DFT results

Task: estimate the ωB97M-V//ωB97X-D3(BJ) result for the gas-phase dissociation V(OiPr)3⁺ → V(OiPr)2 + OiPr⁺ (rearranged) (remark: not checked against measurements).
Answer: ΔE_diss(0 K) 2.60 eV

Q: What does ωB97M-V//ωB97X-D3(BJ) give for the gas-phase dissociation SiH(NHtBu)2⁺ → Si(NHtBu)2 + H⁺ (remark: not checked against measurements)?
A: The ΔE_diss(0 K) is 9.94 eV.

Q: What does ωB97M-V//ωB97X-D3(BJ) give for the gas-phase dissociation B(iPr)Cl2⁺ → B(iPr)Cl⁺ + Cl (remark: not checked against measurements)?
A: The ΔE_diss(0 K) is 1.76 eV.

Task: estimate the ωB97M-V//ωB97X-D3(BJ) result for the gas-phase dissociation ReMe⁻ → Re + CH3⁻ (remark: not checked against measurements).
Answer: ΔE_diss(0 K) 2.51 eV